When Ti$_{2}$AlN (P6$_{3}$/mmc) (Mₙ₊₁AXₙ structure, (0001) plane sheared along [2$\bar{1}$$\bar{1}$0], remaining stresses relaxed to zero) is calculated with DFT-r2SCAN, the separation of the titanium–aluminum neighbours most extended by the load when sheared to 14% strain is 3.131 Å, the separation of the titanium–aluminum neighbours most extended by the load when sheared to 15.4% strain is 3.176 Å, the separation of the titanium–aluminum neighbours most extended by the load when sheared to 17.5% strain is 3.248 Å and the separation of the titanium–aluminum neighbours most extended by the load when sheared to 21% strain is 3.410 Å.

We ran DFT-r2SCAN on TiAl$_{3}$ (I4/mmm) (D022 structure, [110] tensile loading, all other stress components relaxed to zero) (remark: run without spin, though a magnetic state lies lower at the highest stress) and found that its separation of the titanium–aluminum neighbours most extended by the load at 0% applied tensile strain is 2.702 Å, its separation of the titanium–aluminum neighbours most extended by the load at 1% applied tensile strain is 2.729 Å, its separation of the titanium–aluminum neighbours most extended by the load at 2.5% applied tensile strain is 2.769 Å, its separation of the titanium–aluminum neighbours most extended by the load at 5% applied tensile strain is 2.837 Å, its separation of the titanium–aluminum neighbours most extended by the load at 7.5% applied tensile strain is 2.905 Å and its separation of the titanium–aluminum neighbours most extended by the load at 10% applied tensile strain is 2.972 Å.